Computed values

crystal  space group  case  functional  remark  result
L12 YPt3  Pm-3m  neutral Y vacancy, 32-atom cell, Pt-rich  DFT-PBEsol  doubtful  defect formation energy 1.7 eV
R8 germanium  R-3  neutral lattice vacancy (VGe) (site 1 of 2), 32-atom supercell, referenced to the pure elements  rev-vdW-DF2  doubtful: it includes the strain energy of another functional's geometry  defect formation energy 1.2 eV
Si7C  P-43m  neutral antisite Si on the C sublattice (SiC), in the silicon-rich limit, using a cell of 32 atoms  SCAN  doubtful: it includes the strain energy of another functional's geometry  defect formation energy -0.4 eV
AgCdIn  Fmmm  (110) surface, 4.7 Å film  DFT (LDA)  -  mean distance to the nearest neighbour 2.775 Å; distance between the film's outermost nuclei 3.625 Å; shortest distance between two atoms 2.729 Å
Cu3AgCl4  P-43m  -  DFT-PBEsol  -  hole mass (harmonic mean over directions) 0.650 m_e; energy of mixing from CuCl and AgCl in the F-43m structure 8.365 meV/atom
MoNbTe4  P-6m2  Fe substituting for Mo, 1 in 4  rVV10  -  lattice constant a 3.684 Å; lattice constant c 13.84 Å; mean distance from the doped site to its 6 nearest neighbours 2.690 Å; change in volume per atom -0.618 %
TiNiSi4  R-3m  (11-20) face, 9.1 Å thick  DFT-r2SCAN  -  work function 4.7 eV
Bi2Sb2Se3STe2  Pm  -  HSE06+D3(BJ)  -  calculated smallest direct gap 0.915 eV